| Crystal | Symmetry | Case | Theory | Remark | Result |
|---|---|---|---|---|---|
| TaVC2 | P4/mmm | on the lattice of TaNbC2 | DFT (r2SCAN) | - | density of states within about 0.2 eV of the Fermi energy 0.559 states/eV per atom; Fermi velocity averaged over the Fermi surface 4.838 10⁵ m/s; Voigt–Reuss–Hill shear modulus 170.3 GPa; modulus of elasticity (Hill average) 403.7 GPa; C11 455.3 GPa; C12 89.78 GPa |
| alpha-Hf | - | at 3 GPa | DFT (r2SCAN) | - | density of states within about 0.2 eV of the Fermi energy 0.660 states/eV per atom; Fermi velocity averaged over the Fermi surface 4.274 10⁵ m/s |
| RuAl | R-3m | - | DFT (r2SCAN) | - | density of states within about 0.2 eV of the Fermi energy 0.647 states/eV per atom; Fermi velocity averaged over the Fermi surface 4.723 10⁵ m/s |
| Pt2CuAl | P4/mmm | +1.2% uniaxial strain along [001] | DFT (PBEsol) | - | density of states within about 0.2 eV of the Fermi energy 0.199 states/eV per atom; Fermi velocity averaged over the Fermi surface 5.698 10⁵ m/s; elastic strain energy 0.767 meV/atom; σ_uniaxial (tensile > 0) 1.689 GPa |
| TiMoN2 | P-3m1 | on the lattice of ZrMoN2 | DFT (PBEsol) | doubtful | density of states within about 0.2 eV of the Fermi energy 0.306 states/eV per atom |
| Ni3Ag2CuSn2 | Pmm2 | +2% biaxial strain in the (001) plane | DFT (LDA) | - | density of states within about 0.2 eV of the Fermi energy 0.477 states/eV per atom; elastic strain energy 1.572 meV/atom; average in-plane stress (σ_xx + σ_yy)/2 (tensile > 0) 0.587 GPa |
| TaVCrC | P-3m1 | at 12 GPa | DFT (PBEsol) | - | density of states within about 0.2 eV of the Fermi energy 0.670 states/eV per atom |
| TiCoSi | P-62m | -0.75% uniaxial strain along [0001] | DFT (PBEsol) | - | density of states within about 0.2 eV of the Fermi energy 0.752 states/eV per atom; elastic strain energy 0.663 meV/atom; σ_uniaxial (tensile > 0) -1.627 GPa |
| InSbTe3 | R3m | - | PBE+D3 | doubtful | density of states within about 0.2 eV of the Fermi energy 0.169 states/eV per atom |
| Pt2CuAl6 | P-3m1 | at 2 GPa | DFT (PBEsol) | - | density of states within about 0.2 eV of the Fermi energy 0.336 states/eV per atom |
| Mn3Co3Pt2 | P4mm | +2% biaxial strain in the (001) plane, other dimensions held | rVV10 | not the ground state | density of states within about 0.2 eV of the Fermi energy 1.036 states/eV per atom; spin polarization around the Fermi energy -38.59 %; max. atomic spin moment m_s 3.506 Bohr magnetons |
| HfSnP2I2 | Pm | -1% biaxial strain in the (100) plane | optB88-vdW | - | density of states within about 0.2 eV of the Fermi energy 0.370 states/eV per atom; elastic strain energy 1.409 meV/atom; average in-plane stress (σ_xx + σ_yy)/2 (tensile > 0) -0.654 GPa |
| Ga2AsCl | Pmn2_1 | +1.12% shear strain between [001] and [010] | rev-vdW-DF2 | - | density of states within about 0.2 eV of the Fermi energy 0.054 states/eV per atom |
| NaYBi6 | P4/mmm | at 4.5 GPa | RPBE | - | density of states within about 0.2 eV of the Fermi energy 0.450 states/eV per atom |
| SbFeNi2O6 | R3 | +2% biaxial strain in the (0001) plane, other dimensions held | DFT (PBE) | doubtful | density of states within about 0.2 eV of the Fermi energy 0.242 states/eV per atom; spin polarization around the Fermi energy -99.82 %; elastic strain energy 10.28 meV/atom |
| HfTaNb2N4 | P2/m | at 5 GPa | DFT (LDA) | - | density of states within about 0.2 eV of the Fermi energy 0.368 states/eV per atom |